Compound; Symmetry; Theory; Highest phonon frequency at Γ with the non-analytical term correction [cm^-1]
AlGd3O6; Cmc21, no. 36; r2SCAN, with HSE06's ε∞; 790
Nd3FeO6; Cmc21; r2SCAN, with HSE06's ε∞; 655